First-principles data

Within HISS, the (11-20) surface of ScO (R-3m) (9.8 Å film) (remark: doubtful: it includes the strain energy of another functional's geometry) is found to have a surface energy of 1.19 J/m2.
Within DFT (r2SCAN), the V_Se^0 defect (site 2 of 2) in RbCrSe2 (R3m) (28-atom cell) is found to have a net spin magnetisation per cell of 23 μ_B and a highest spin magnetic moment among all atomic sites of 3.566 μ_B.
Within LAK, B2 RuAl (Pm-3m) (remark: doubtful) is found to have a density of states N(E) averaged over approximately E_F ± 0.4 eV of 0.693 states/eV per atom.
Within PET-MAD-S 1.6 (machine-learned potential), AgAuCu12Ga2 (Imm2) is found to have a transverse acoustic velocity v_T in polycrystalline form of 2.147 km/s and a θ_D^el of 308.2 K.
the Ag4Cu3(110) surface (C2/m) (10.9 Å film) was studied in hybrid DFT (HSE06) (remark: doubtful: it includes the strain energy of another functional's geometry), where its surface energy equals 1.06 J/m2.
the CuGaGe(110) surface (F-43m) (6.1 Å film) was studied in DFT (r2SCAN), where its surface energy equals 0.91 J/m2.
CsAgTeCl6 (P312) was studied in SevenNet-l3i5 (machine-learned potential), where its lowest zone-center optical phonon frequency (negative if imaginary) equals 22.77 cm⁻¹.
The (100) surface of Ta6Nb (C2/m) (15.4 Å film) was studied in hybrid DFT (HSE06), where its calculated energy band gap equals 0.00 eV.
The Li_Cu defect in ScCu4Sn (F-43m) (1 in 16) was studied in SevenNet-l3i5 (machine-learned potential), where its energy of substitution equals -0.15 eV.
A neutral Cu-on-Mn antisite in MnCu2O5 (C2/m) (32-atom cell, from the pure elements) was studied in DFT-PBEsol, where its E_form equals 6.19 eV.
Within DFT (r2SCAN), the SrPdAuSi2(100) surface (I-4m2) (4.3 Å film) is found to have a nearest-neighbor distance averaged over all atoms of 2.542 angstrom, a separation of the film's two opposite outermost atomic planes of 2.468 angstrom and a separation of the closest pair of atoms of 2.404 angstrom.
Be4CdTe5 (I-4m2) was studied in DFT (r2SCAN), where its formation energy equals -0.45 eV atom⁻¹.
The Cr_W defect in HfWSi (Pnma) (1 in 8) was studied in DFT (r2SCAN), where its energy of substitution equals 0.43 eV.
BaSrAl4S4Se4 (C222) was studied in DFT (r2SCAN), where its D_calc equals 3.474 g/cc, its nearest-neighbor distance averaged over all atoms equals 2.437 angstrom, its lattice parameter along the a axis equals 6.083 angstrom, its unit-cell parameter b equals 11.00 angstrom, its c-axis length equals 11.10 angstrom and its mean Ba–neighbor distance (8 nearest neighbors) equals 3.328 angstrom.
Within DFT-PBEsol, the Ti3TaW4(100) surface (Cmm2) (4.7 Å film) is found to have a density of states N(E) averaged over approximately E_F ± 0.2 eV of 1.185 states/eV per atom.
The Br_Se defect in HfZr2S4Se2 (P-3m1) (1 in 8) was studied in v2-sregTM (remark: doubtful), where its net spin magnetisation per cell equals 0.464 μ_B and its highest spin magnetic moment among all atomic sites equals 0.026 μ_B.
Within DFT-PBEsol, RbKC2 (Pnma) is found to have a cell volume per atom of 24.6 Å³/atom.
PbCdHg2Se4 (I-42m) was studied in hybrid DFT (HSE06), where its cell volume per atom equals 31.8 Å³/atom.
Within HISS, TiTa6W5 (Immm) is found to have a calculated energy band gap of 0.00 eV.
Within hybrid DFT (HSE06), the Pb_Tl defect in Rb2NaTlF6 (Fm-3m) (1 in 4) is found to have an energy of substitution of -0.14 eV.
The V_Hf^0 defect in Hf4NiSi (I422) (24-atom cell) was studied in DFT (r2SCAN), where its density of states N(E) averaged over approximately E_F ± 0.4 eV equals 0.971 states/eV per atom.
Within DFT-PBEsol, the Mn_Ti defect (site 2 of 3) in Ti5Ru6Zn (C2/m) (1 in 10) is found to have an energy of substitution of 1.67 eV.
Y3PbC (Pm-3m) was studied in DFT (r2SCAN), where its lattice parameter along the a axis equals 4.910 angstrom.
Within DFT-PBEsol, the B_P defect (next to 4 Sc, 4 Ti and 1 Zr) in ScZrTi2P2 (I4mm) (1 in 10) is found to have a density of states N(E) averaged over approximately E_F ± 0.4 eV of 0.779 states/eV per atom.
A neutral C vacancy (next to 3 Nb and 3 Ti) in Ta2Nb2TiC5 (R3m) (40-atom cell) was studied in hybrid DFT (HSE06), where its density of states N(E) averaged over approximately E_F ± 0.4 eV equals 0.283 states/eV per atom.
Within hybrid DFT (HSE06), Ti2Au2AlTl (P-4m2) is found to have a calculated energy band gap of 0.77 eV.
A neutral Se vacancy (site 7 of 7) in Cd7HgSe7Te (Cm) (32-atom cell) was studied in hybrid DFT (HSE06), where its calculated largest gap near E_F equals 1.389 eV and its calculated highest occupied to lowest unoccupied eigenvalue gap equals 1.389 eV.
the calcium squarate(110) surface (I4_1/amd) (4.9 Å film) was studied in HISS, where its ionization potential equals 8.50 eV.
the Tl2WBr6(101) surface (I4/m) (11.7 Å film) was studied in BEEF-vdW, where its electron work function equals 4.81 eV.
Within optB88-vdW, the Hf_Zr defect (3-fold site) in Zr3AlC2 MAX phase (1 in 24) (remark: doubtful: it includes the strain energy of another functional's geometry) is found to have an energy of substitution of -0.03 eV.
Within SCAN+rVV10, the NaMn3O6(100) surface (C2/m) (9.4 Å film) (remark: doubtful: it includes the strain energy of another functional's geometry) is found to have a surface energy of 1.25 J/m2.
Within DFT (r2SCAN), Ni10Sn3 (P6_3/m) is found to have a lattice parameter along the a axis of 6.999 angstrom and a c-axis length of 7.674 angstrom.